Computed values

At the r²SCAN+rVV10 level, the band of the bend of OH bonded to Hf and Si (the higher in wavenumber of 2 such; one mode per cell) at the reacting site after the step B-O-H* + Hf(NMe2)4 → B-O-Hf(NMe2)3* + HNMe2 (earlier: BCl3 binds at O-H and loses Cl as HCl, then H2O replaces the grafted group's Cl with OH, releasing HCl (twice)) on α-cristobalite SiO$_2$(101) surface with 4.9 single silanol groups per nm² (1.6 nm² supercell) (remark: such values missed their lab check in r2SCAN+rVV10; the product may have lower forms) shows a harmonic vibrational frequency of 938 cm^-1.
At the r2SCAN level, an O atom (bonded to 3 In, 1 Ga and 1 Zn; to 3 In and 1 Zn without the defect; 3.27 Å from the defect) at interstitial H (charge +1; as a hydroxyl; nearest metals Ga at 2.7 Å, In at 2.7 Å, In at 2.8 Å, In at 2.9 Å and In at 3.0 Å) in amorphous multicomponent oxide with In, Ga and Zn cations in a mole ratio of 4:1:1 (remark: such values missed their lab check; a learned potential made the glass; includes a lasting rearrangement of the glass) shows a ¹⁷O quadrupole coupling C_Q (eQV_zz/h) of 3.09 MHz and a quadrupolar asymmetry of 0.22.
At the HSE06 on r²SCAN geometries level, indium on the gallium sublattice at the P-core 30° Shockley partial dislocation in GaP [F-43m, No. 216] (Burgers vector 1/6⟨112⟩, line along ⟨110⟩, glide plane (111), core structure: glide set, with its core atoms paired along the line, one defect per 15.4 Å of line) (remark: the same calculation in r2SCAN missed its lab check in Si) shows a dislocation binding energy for a Fermi level 0.36 eV above the valence band maximum, positive if attractive of 0.25 eV and a dislocation binding energy for a Fermi level 1.34 eV above the valence band maximum, positive if attractive of 0.28 eV.
At the r²SCAN on HSE06 geometries level, a F dopant on an O site neighboring the O vacancy in A-La$_2$O$_3$ (charge -3, spin 1, on the O site with 6 La at a mean 2.73 Å and the O site with 4 La at a mean 2.39 Å, about C1 symmetry, nucleus: La with 6 O at 2.41 to 2.94 Å, 3.71 Å from the atom with the most spin) (remark: the ground state is unsure) shows an atomic spin population (Voronoi partitioning) of 0.090 electrons.
At the r²SCAN+rVV10 level, Mn at the coincidence interface between Ru(0001) and bilayer graphene (0.82 nm² per solute atom, 13:16 coincidence of surface unit cells, 13.9° in-plane rotation, strain in graphene of -1% and -1%) (remark: the same calculation in r2SCAN missed its lab check; an idealized interface, with no sites tried inside the graphene) shows a Rice-Wang change in cleavage work per impurity atom (negative when embrittling), impurity left on the Ru side of the cleaved interface of 0.00 eV and a ΔW$_{sep}$ (solute on the Ru fracture surface) of 0.00 J/m².
According to r²SCAN+rVV10 on rev-vdW-DF2 geometries, an ordered monolayer of the carboxylic acid C7HF5O2 (R-COOH → RCOO* + H*, R = pentafluorophenyl, H* on a surface anion) on bare α-Al2O3(0001) (remark: not checked against measurements; a small difference, which magnifies errors) has a reaction energy per additional molecule as coverage goes from 2.56 to 3.41 nm⁻² (negative if favourable) of -3.2 eV.
According to DD-PBE0 on HSE06 geometries, a Be dopant on a B site neighboring a Be dopant on a B site in zinc-blende BN (charge -1, spin 1/2, about C2v symmetry, nucleus: N with 4 B at 1.56 to 1.58 Å, 5.11 Å from the atom with the most spin, mean of 2 alike) has an isotropic hyperfine parameter A$_{iso}$ of ¹⁴N of 1.65 MHz, a nitrogen-14 anisotropic hyperfine parameter (A∥ − a)/2 of 1.15 MHz, a C$_Q$(¹⁴N) of 0.06 MHz and an atomic spin population (Voronoi partitioning) of 0.017 electrons.
According to HSE06 on r²SCAN+rVV10 geometries, the polar Pca2₁ phase of Hf$_{0.5}$Zr$_{0.5}$O$_2$ with 12.5 cat.% Sc and 6.25 cat.% Mo (zero pressure, single Hf$_{13}$Zr$_{13}$Sc$_4$Mo$_2$O$_{64}$ SQS realization, lowest switching path found with all atoms free to move independently, 32 f.u.) has a theoretical band gap (at the transition state) of 3.36 eV.
At the r²SCAN ΔSCF level, an O atom (neighbours Ga at 1.83 Å (which has 4 O), Ga at 1.93 Å (4 O), Ga at 2.11 Å (5 O); 1.51 Å from the defect) at an O vacancy (charge +2; the missing O was bonded to 3 Ga; nearest metals Ga at 1.9 Å, Ga at 1.9 Å, Ga at 2.1 Å, Ga at 3.2 Å and Zn at 3.5 Å) in amorphous GaZnO_x (Ga/Zn = 2/1) (remark: not checked against measurements; a learned potential made the glass; includes a lasting rearrangement of the glass; without the cell's charged background, about 0.2 eV higher per unit of positive charge) shows a ΔE$_B$(O 1s) with respect to the pristine-film O average of 0.42 eV.
At the transition-state theory with Eckart tunneling on PW6B95-D3(BJ)//ωB97X-D3(BJ) level, the gas-phase protolysis Ti(NH2)2CpCl + NH3 → Ti(NH2)3Cp + HCl (remark: the same calculation in ωB97M-V missed its lab check on rates; a lower saddle may exist) shows a log₁₀ of the rate coefficient in cm³ molecule⁻¹ s⁻¹ at 100 °C in the high-pressure limit of -26.6, a log₁₀ of the rate coefficient in cm³ molecule⁻¹ s⁻¹ at 200 °C in the high-pressure limit of -23.6, a log₁₀ of the rate coefficient in cm³ molecule⁻¹ s⁻¹ at 300 °C in the high-pressure limit of -21.6 and a log₁₀ of the rate coefficient in cm³ molecule⁻¹ s⁻¹ at 400 °C in the high-pressure limit of -20.2.
According to HSE06, a Ta dopant on a Zn site in Zn$_4$SeS$_3$ [P-43m, No. 215] (ordered alloy) (remark: a charge may not be stable) has a lower limit of the stable charge states of -1 e.
At the HSE06 level, a missing nitrogen atom with 2 added hydrogen atoms near the Si(001)/Si$_2$N$_2$O interface (at a depth of 0.2 Å in the Si from interface 1) (remark: one site in one model) shows a net spin magnetic moment in charge state -1 of 0.00 μ_B.
According to HISS, a single vacancy neighboring Li in an interstitial position in diamond-cubic Ge [Fd-3m, No. 227] (total spin moment of 1 μB in the -2 charge state and 0 μB in the -3 charge state) (remark: from an extrapolated curve; such barriers missed their lab check, and real ones can be far lower) has a classical e⁻ capture barrier (CCD curve crossing, q$_{initial}$ = -2) of 0.01 eV, a Marcus activation energy for electron capture by the defect in charge state -2 of 0.01 eV, a ΔE$_b$ for hole capture, q = -3 (classical, from potential energy curves along the configuration coordinate) of 0.36 eV and a hole capture barrier from Marcus theory (initial charge state -3) of 0.18 eV.
According to r2SCAN, zinc segregated at the Ru(0001)∥N-terminated WC-type TaN(0001) coincidence interface (solute coverage 1 atom per 1.01 nm², 16:13 coincidence cell, 13.9° rotation, TaN strained 2.2% and 2.2%) (remark: this method missed its lab check; an idealized interface, with no sites tried inside the TaN; the fracture surfaces are metastable) has a Rice-Wang embrittlement energy per solute atom, signed negative for embrittlers and positive for cohesion enhancers, solute ending up on the TaN fracture surface of 0.33 eV and a segregation-induced change in W$_{sep}$ per unit area (solute staying on the TaN fracture surface) of 0.05 J/m².
According to PBEsol, the band of the symmetric C-H stretch of CH3 bonded to O (one mode per cell) at the reacting site before the step OMe* + H* → MeOH (earlier: MeOH dissociates at a bond to H) on clean Mo(110) (1.1 nm² supercell) (remark: such values missed their lab check in r2SCAN+rVV10) has a harmonic vibrational frequency of 2931 cm^-1.
At the HSE06 level, a Ge dangling bond (backed by three O) near the interface of GeO2 on Ge(111) (5.9 Å into the amorphous GeO2 from interface 2) (remark: one site in one model; its depth differs with its charge; this method missed its lab check) shows a defect effective U parameter centered on charge state 0 of 0.08 eV.
According to ωB97M-V/C-PCM//B3LYP-D4, the Si–Si oxidation reaction between the HO$_2$⁻ anion and the Si(SiH$_3$)F$_2$–SiH$_3$ molecular cluster model of silicon in water (1 further explicit water, etchant at 1 mol/L, an alternative to the lowest path found, multistep oxidation) (remark: this method missed its lab check; rough, as a constrained structure stands in for a saddle; with so few waters the barrier may be far off) has a Gibbs free energy barrier at 25 °C (largest rise from the reactants or any preceding minimum) of 30.3 kJ mol⁻¹.
At the ωB97M-V//r²SCAN+rVV10 level, a neutral Y atom on Al's site in AlN(000-1)-(2×2)-Al_ad, clean surface (surface cell area 1.00 nm²) (remark: r2SCAN+rVV10 missed its lab check) shows an E$_{seg}$ (layer 6 → adatom site), negative if favorable of -3.20 eV, an energy change on moving the atom from the sixth layer to the second layer of -2.62 eV and a fourth-layer segregation energy, referenced to the sixth layer, negative if favourable of -0.06 eV.
At the ωB97M-V//ωB97X-D3(BJ) level, the gas-phase ligand exchange MoCp2Cl2 + Al(CH3)3 → Mo(CH3)Cp2Cl + Al(CH3)2Cl (remark: not checked against measurements) shows a molar reaction enthalpy Δ$_r$H at T = 298 K of -50.1 kJ mol⁻¹, a Gibbs free energy change for the reaction at 100 °C and 1 bar of -46.3 kJ mol⁻¹, a Gibbs free energy change for the reaction at 200 °C and 1 bar of -45.6 kJ mol⁻¹, a Gibbs free energy change for the reaction at 300 °C and 1 bar of -45.0 kJ mol⁻¹ and a Gibbs free energy change for the reaction at 400 °C and 1 bar of -44.4 kJ mol⁻¹.
At the PBE0-D4//rev-vdW-DF2 level, the sublimation Mg2(hmds)2(C7H12N3)2(s) → Mg2(hmds)2(C7H12N3)2(g) (C7H12N3 has SMILES C1CN=C2[N-]CCCN2C1) (molecular crystal, space group Pbca, 4 formula units per primitive cell, an ordered model of a disordered crystal) (remark: the same calculation in rev-vdW-DF2 missed its lab check on differences between like compounds) shows a static sublimation energy without vibrational contributions of 168.2 kJ mol⁻¹, a latent heat of sublimation at 298 K, estimated by subtracting 2RT from the static energy of 163.2 kJ mol⁻¹ and a D4 vdW part of the vibrationless sublimation energy of 193.6 kJ mol⁻¹.
At the ωB97M-V/SMD//B3LYP-D4 level, the aqueous oxidation of the Ge-Si bond of Ge(GeH3)(SiH3)(OH)-SiH3 (a cluster model of SiGe) by peracetic acid (3 further explicit waters, etchant at 1 mol/L, multistep oxidation) (remark: this method missed its lab check; the vibrations don't confirm a saddle) shows a ΔG of TS1 for Si-O bond formation at 25 °C with respect to the separate reactants of 73.9 kJ mol⁻¹.
According to ωB97M-V/SMD//B3LYP-D4, the first intermediate in the aqueous cleavage of the Si-Si bond of Si(OH)3-Si(OH)3 (a cluster model of silicon) by water (3 further explicit waters, in pure water, associative path; at this point: adduct) has a Wiberg bond index of the Si–Si bond to the leaving group of 0.79, an IAO partial charge of the central Si of 1.44 e and a leaving-silicon IAO charge of 1.42 e.
At the PBEsol level, the band of the antisymmetric C-H stretch of CH3 bonded to N (the 2nd highest in wavenumber of 3 such; 2 modes per cell) at the reacting site after the step SiMe2(NMe2)2 → SiMe2(NMe2)* + NMe2* on bare monoclinic HfO2(-111) (1.3 nm² cell) (remark: such values missed their lab check in r2SCAN+rVV10; the product may have lower forms) shows an intensity-weighted band centre (harmonic) of 2987 cm^-1.
According to G0W0@ωB97X-D3(BJ)//ωB97X-D3(BJ), gaseous SiH(NH2)2 (name: diamidohydridosilicon) (remark: not checked against measurements) has a vertical ionization energy from occupied level 1 (counted from the HOMO, degenerate levels as one) of 7.5 eV, a vertical ionization energy from occupied level 2 (counted from the HOMO, degenerate levels as one) of 9.9 eV, a vertical ionization energy from occupied level 3 (counted from the HOMO, degenerate levels as one) of 10.2 eV, a vertical ionization energy from occupied level 4 (counted from the HOMO, degenerate levels as one) of 10.6 eV, a vertical ionization energy from occupied level 5 (counted from the HOMO, degenerate levels as one) of 11.2 eV and a vertical ionization energy from occupied level 6 (counted from the HOMO, degenerate levels as one) of 12.8 eV.
At the HSE06 level, a Sn dopant on a W site in WO$_3$ [P2$_1$/c, No. 14] (remark: the host's gap is unsure) shows an E$_{CBM}$ - E(2-/3-) of 0.35 eV.
At the r²SCAN+rVV10 level, the band of the C-C stretch of CH2 bonded to C and Si (mixed with the rock of CH3 bonded to C; the higher in wavenumber of 2 such; one mode per cell) at the reacting site after the step N-H* + Si(nPr)(OMe)3 → N-Si(nPr)(OMe)2* + MeOH on β-Si$_3$N$_4$(0001) with 6.0 NH$_2$/nm² and 6.0 NH/nm² (1.5 nm² supercell) (remark: not checked against measurements; the product may have lower forms) shows an out-of-plane IR intensity per cell of 8.4 km/mol.
According to ωB97M-V//r²SCAN+rVV10, Ru(EtCp)2 adsorbed on bare GaAs(110) (coverage 0.74 per nm², intact) (remark: the same calculation in r2SCAN+rVV10 missed its lab check) has an adsorption energy (negative if bound) of -1.01 eV.
According to r2SCAN, the Σ3 (55-1)/(117)[1-10] asymmetric tilt grain boundary in fcc Cu (laterally clamped tension normal to the boundary at 0 K, bicrystal with 53 sites, least width 2.5 Å, boundary spacing 13 Å, 450 eV energy cutoff, clean bicrystal length as gauge length, tension counted positive) has a σ$_n$ at ε = 14.25% of 14.4 GPa.
According to r²SCAN+rVV10, the reaction Si-Si + H2 → Si-H + H-Si of one molecule with one Si-Si bond in a-SiO_x with x = 1.5 (simulation cell: Si$_{44}$O$_{66}$) (representative 2.34 Å Si–Si bond, attacked Si with 2 O + 2 Si neighbours, leaving Si with 4 Si at 96°, 97°, 104° to the bond) (remark: not checked against measurements; the glass is a bond-switching model) has a pre-reaction complex (PRC) formation energy from the free gas molecule and the empty glass host of 0.34 eV.
According to RPBE//r²SCAN+rVV10, the reaction Hf(SCH3)4* → Hf vacancy + Hf(SCH3)4(g) at a top Hf atom (originally bonded to 6 F; already out on the surface, 6.3 Å from its lattice site) on fluorinated (-111) facet of m-HfO$_2$ carrying 18.3 F per square nanometre (1.31 nm² cell of a rebuilt version of the surface) (remark: not checked against measurements; includes a rearrangement of the surface; the surface has many rebuilt forms, and lower ones may exist; the surface is metastable, as it has a lower form) has a ΔE$_{des}$ of the etch product of 0.29 eV.
According to r²SCAN+rVV10, a shorted metal-ferroelectric-metal structure of Pca2_1 ZrO$_2$(111) with Ru(0001) as top and bottom electrodes (10-cation-plane film, Ru (hcp) strained to match, abrupt contacts, single-domain state, P vs. cubic fluorite) (remark: not checked against measurements) has a ratio of the out-of-plane polarization in the middle of the film to that of the bulk of 107 %.
According to r²SCAN on HSE06 geometries, Hf on Al's site next to Y on Al's site in wurtzite AlN [P63mc] (charge 0, spin 1/2, about C1 symmetry, nucleus: N with 2 Al at 1.82 to 1.84 Å, 1 Hf at 2.02 Å and 1 Y at 2.19 Å, 2.02 Å from the atom with the most spin) has a C$_Q$(¹⁴N) of 0.95 MHz and an atomic spin population (Voronoi partitioning) of 0.055 electrons.